At the DFT-r2SCAN level, a Zn atom (bonded to 5 O; 2.54 Å from the defect) at an O vacancy holding two H (charge +2; as one H on metal and a hydroxyl; the missing O was bonded to 2 Ga and 1 Zn; nearest metals Ga at 1.8 Å, Zn at 1.9 Å, Ga at 2.4 Å, In at 2.8 Å and Zn at 3.6 Å) in InGaZnO$_4$ (amorphous, quench rate = 270 K/ps) (remark: not checked against measurements; a learned potential made the glass; includes a lasting rearrangement of the glass; without the cell's charged background, about 0.2 eV higher per unit of positive charge; with the core hole its sign may differ) shows an initial-state contribution to the Zn 1s binding energy shift from the average over Zn atoms in the defect-free film of -0.12 eV and a Zn 1s binding energy shift in the initial-state approximation, relative to the same atom without the defect of -0.08 eV.
According to r2SCAN on r2SCAN+rVV10 geometries, intact adsorbed AlMeCl2 on amorphous SiO2 with 4.1 OH per nm² (coverage 0.69 per nm²) (remark: one small patch, and a learned potential made the glass; the surface is metastable, as it has a lower form) has an adsorbate-induced VL shift vs. the surface before adsorption of 0.45 eV.